DFT results

According to RPBE at r2SCAN's lattice, C on Al's site next to Mg on Al's site in α-Al2O3 [R-3c] (charge +3, C1 symmetry, local vibrational mode: the 3rd highest of 3, mostly of atoms other than the defect's C) (remark: its lab check passed, but had no case like this; the ground state's spin is unsure) has a harmonic vibrational frequency of 1037 cm^-1. According to PBEsol, the band of the wag of CH2 bonded to C and N (mixed with the umbrella of CH3 bonded to C; one mode per cell) at the reacting site after the step N-Hf(NH2)(NEtMe)2* + NH3 → N-Hf(NH2)2(NEtMe)* + HNEtMe (earlier: Hf(NEtMe)4 binds at N-H and loses NEtMe as HNEtMe, then NH3 replaces the grafted group's NEtMe with NH2, releasing HNEtMe) on NH2/NH-terminated β-Si3N4(0001) (6.0 NH2 nm⁻², 6.0 NH nm⁻²) (A_cell = 1.5 nm²) (remark: such values missed their lab check in r2SCAN+rVV10; the product may have lower forms) has a harmonic frequency of 1334 cm^-1. According to RPBE at r2SCAN's lattice, a Te substitutional on As adjacent to a Si substitutional on As (TeAs–SiAs) in cubic gallium(III) arsenide (charge 0, Cs symmetry, local vibrational mode: the 3rd highest of 3, mainly a stretch of Ga-Si) has a harmonic vibrational frequency (64-site supercell, single k-point) of 379 cm^-1. At the r2SCAN+rVV10 level, the band of the wag of NH2 bonded to Al and Hf (mixed with the bend of NH bonded to three Al; one mode per cell) at the reacting site after the step N-H* + N-Hf(NH2)3* → (N)2Hf(NH2)2* + NH3 (earlier: HfCl4 binds at N-H and loses Cl as HCl, then NH3 replaces the grafted group's Cl with NH2, releasing HCl (three times)) on NH2/H-terminated AlN(10-10) (one NH2 on each surface Al, one H on each surface N) (A_cell = 0.9 nm²) (remark: the product may have lower forms) shows a harmonic frequency of 901 cm^-1. According to r2SCAN+rVV10, the band of the twist of CH2 bonded to C and O (the higher in wavenumber of 2 such; one mode per cell) at the reacting site after the step O-HfCl3* + glycol → O-HfCl2(OCH2CH2OH)* + HCl (earlier: HfCl4 binds at O-H and loses Cl as HCl) on (101) surface of α-cristobalite SiO2 with 4.9 Q³ silanols/nm² (A_cell = 1.6 nm²) (remark: such values missed their lab check in r2SCAN+rVV10; the product may have lower forms) has a harmonic frequency of 1296 cm^-1. According to PBEsol, the band of the rock of CH3 bonded to N (the 2nd highest in wavenumber of 3 such; one mode per cell) at the reacting site after the step SiMe3(NMe2) → SiMe3* + NMe2* on W(110), with half a layer of O in threefold hollows (2×1) (1.1 nm² cell) (remark: such values missed their lab check in r2SCAN+rVV10; the product may have lower forms) has a harmonic frequency of 1112 cm^-1. At the PBEsol level, the band of the Hf-O stretch of O bonded to Hf and two La (one mode per cell) at the reacting site after the step HfCl4 → HfCl3* + Cl* on bare hexagonal-structure La2O3(0001) slab (A_cell = 1.2 nm²) (remark: such values missed their lab check in r2SCAN+rVV10; other bonds also changed, which the equation doesn't show; the product may have lower forms) shows a harmonic frequency of 684 cm^-1. According to rev-vdW-DF2, the band of the O-H stretch of OH bonded to Hf (one mode per cell) at the reacting site before the step O-H* + AlMe3 → O-AlMe2* + CH4 on HfO2(-111) (monoclinic, hydroxylated, terminal OH 2.3/nm², bridging OH 2.3/nm²) (A_cell = 1.3 nm²) (remark: such values missed their lab check in r2SCAN+rVV10) has a harmonic frequency of 3684 cm^-1. According to RPBE, a C substitutional on S adjacent to a C substitutional on S (CS–CS) in molybdenite (molybdenum(IV) sulfide) [P63/mmc, #194] (2H polytype, at the measured lattice, charge -2, D3h symmetry, local vibrational mode: the 2nd highest of 4, shared by the defect's C and C, 2-fold degenerate) has a harmonic vibrational frequency of 685 cm^-1. At the PBEsol level, the band of the bend of CH bonded to two C and Ru (mixed with the C-C stretch of CH bonded to two C and Ru; the 3rd highest in wavenumber of 6 such; 2 modes per cell) at the reacting site after the step RuCp2 → Ru(C5H5)* + C5H5* on bare rhodium (111) substrate (A_cell = 1.0 nm²) (remark: such values missed their lab check in r2SCAN+rVV10; the product may have lower forms) shows a harmonic vibrational frequency (intensity-weighted average) of 1033 cm^-1. According to rev-vdW-DF2, the band of the rock of CH3 bonded to N (mixed with the antisymmetric N-C stretch of CH3 bonded to N; the 4th highest in wavenumber of 4 such; one mode per cell) at the reacting site before the step O-H* + O-SiMe2(NMe2)* → (O)2SiMe2* + HNMe2 (earlier: SiMe2(NMe2)2 binds at O-H and loses NMe2 as HNMe2) on a-InGaZnO4 (6.9 OH/nm²) (A_cell = 1.2 nm²) (remark: such values missed their lab check in r2SCAN+rVV10; one small patch, and a learned potential made the glass) has a harmonic frequency of 1038 cm^-1. At the PBEsol level, the band of the Si-H stretch of SiH bonded to three Si (2 modes per cell) at the reacting site after the step SiH2Cl2(g) → SiH2Cl* + Cl* (at two bonded surface atoms (bare Si and bare Ge)) on Si(110) surface with all other sites capped by H (A_cell = 1.3 nm²) (remark: the product may have lower forms) shows a harmonic vibrational frequency (intensity-weighted average) of 2110 cm^-1.